1. product complex of the gas-phase silylation Co(EtCp)2 + SiH4 → Co(EtCp)(SiH3) + EtCpH, doublet; EtCpH: 1-ethylcyclopentadiene: ωB97X-D3(BJ) d(H–C) for the bond formed by the reaction 1.10 Å, Mayer bond order of the H–C bond formed in the reaction 0.92
2. the reactant complex of the gas-phase protolysis Ga(C2H5)(CH3O)2 + CH3OH → Ga(CH3O)3 + C2H6, singlet: ωB97X-D3(BJ) d(H–C) for the bond formed by the reaction 3.69 Å, Mayer bond order of the H–C bond formed in the reaction 0.00
3. product complex of the gas-phase protolysis Ru(CH3)Cp(CO)2 + N2H4 → Ru(NH2NH)(CH3)(CO)2 + CpH, total electron spin 0: ωB97X-D3(BJ) d(H–C) for the bond formed by the reaction 1.10 Å, Mayer bond order of the H–C bond formed in the reaction 0.90
4. entrance-channel complex of the gas-phase AlH(CH3)(NH2) + NH3 → AlH(NH2)2 + CH4 protolysis, total electron spin 0: ωB97X-D3(BJ) d(H–C) for the bond formed by the reaction 3.21 Å, Mayer bond order of the H–C bond formed in the reaction 0.00
5. transition state of the gas-phase protolysis RhCp(CO)2 + CH3C(O)OH → Rh(CH3C(O)O)(CO)2 + CpH, reaction path with spin multiplicity 1: ωB97X-D3(BJ) length of the developing hydrogen–carbon bond 1.40 Å, Mayer bond order of the developing hydrogen–carbon bond 0.47
6. gas-phase TS for protolytic formation of AlI3 from Al(C2H5)I2 and HI with release of C2H6, reaction path with spin multiplicity 1: ωB97X-D3(BJ) length of the developing hydrogen–carbon bond 1.71 Å, Mayer bond order of the developing hydrogen–carbon bond 0.14
7. the transition state of the gas-phase protolysis Sc(MeCp)3 + HI → Sc(MeCp)2I + MeCpH, singlet path; MeCpH: 1-methylcyclopentadiene: ωB97X-D3(BJ) length of the developing hydrogen–carbon bond 1.92 Å, Mayer bond order of the developing hydrogen–carbon bond 0.14
8. product complex of the gas-phase silylation MoH2(EtCp)2 + SiH4 → MoH2(EtCp)(SiH3) + EtCpH, singlet; EtCpH: 1-ethylcyclopentadiene: ωB97X-D3(BJ) d(H–C) for the bond formed by the reaction 1.10 Å, Mayer bond order of the H–C bond formed in the reaction 0.93
9. gas-phase TS for protolytic formation of Mo(CH2CHCH2)3(NH2NH) from Mo(CH2CHCH2)4 and N2H4 with release of CH3CHCH2, reaction path with spin multiplicity 1: ωB97X-D3(BJ) length of the developing hydrogen–carbon bond 1.31 Å, Mayer bond order of the developing hydrogen–carbon bond 0.67